LiMn₂TiO₆ (P1) by r2SCAN+U -> net spin moment 0.70 μB per atom
Hf₄InSnC₂ (P-6m2) by r2SCAN -> bulk modulus 144 GPa
MgPd₃Au₃ (P6₃/m) by r2SCAN -> unscreened intraband plasma energy 4.72 eV, minimum Drude plasma frequency over polarization directions 4.02 eV, −Re(ε)/Im(ε) at a wavelength of 633 nm 0.49, total solar absorptance of an opaque surface 34 %, T_lum (film thickness 10 nm) 29 %, bandwidth of hyperbolic dispersion 0.00 eV
Ba2SiP2 (P21/c) by r2SCAN+rVV10 -> B/G ratio 1.60, v_l 4.35 km/s, transverse speed of sound 2.54 km/s, average speed of sound 2.82 km/s, Debye temperature θ_D 273 K, minimum lattice thermal conductivity κ_min 0.56 W/(m·K)
CrPd₁₄Au (P4/mmm) by r2SCAN -> DOS at the Fermi level 1.39 per eV per atom
ordered RaTe₀.₇₅Se₀.₂₅ (Cmmm) by r2SCAN+rVV10 -> minimum radium–selenium bond distance d_min 3.48 Å, minimum radium–tellurium bond distance d_min 3.56 Å
SrNiPdO₄ (Imma) by r2SCAN+U shifted to the HSE06 gap -> real part of the refractive index for E ∥ a at 589 nm 2.36, refractive index for 589 nm light polarised parallel to the b-axis 2.60, n (E ∥ c, λ = 589 nm) 2.65
La₆MgSi₂ (Immm) by r2SCAN -> net spin moment 0.09 μB per atom
ordered La₃AsSe₀.₅S₁.₅ (C2/m) by r2SCAN+rVV10 -> minimum lanthanum–sulfur bond distance d_min 2.95 Å, minimum lanthanum–arsenic bond distance d_min 3.00 Å, minimum lanthanum–selenium bond distance d_min 3.06 Å
stannous fluoride (C2/m) by r2SCAN+rVV10 shifted to the HSE06 gap -> E_onset (direct absorption, α = 1/μm) 4.38 eV, computed absorption edge offset above E_g 0.21 eV, E_onset (direct absorption, α = 10/μm) 4.52 eV, α at 589 nm (direct transitions only) 0.00 per μm, maximum theoretical PV efficiency for a 0.5-micrometer-thick absorber (direct absorption only) 0.0 %
Rb3UPu3S8 (R-3m) by r2SCAN+rVV10 -> EFG V_zz (Rb) -5.48 ×10²¹ V/m², EFG asymmetry (Rb) 0.35, magnitude of the Rb quadrupole coupling constant 17.7 MHz, highest NQR transition frequency for Rb 9.02 MHz
PdAuSb₄ (P2₁/c) by r2SCAN -> elastic constant C46 -1.7 GPa